Computed values

Formula	System	Theory	Remark	Mean static permittivity (at fixed strain)	Lowest principal static permittivity (at fixed strain)	Middle principal static permittivity (at fixed strain)	Highest principal static permittivity (at fixed strain)
tetragonal HfO2 (P42/nmc) doped with carbon on 1.56% of the anion sites, charge-balanced by oxygen vacancies on 1.56% of the O sites	fully relaxed Hf32CO62 supercell	LDA	the same calculation in r2SCAN+rVV10 missed its lab check; the cell is held, and may deform if free; functionals disagree widely	53.8	19.0	70.1	72.2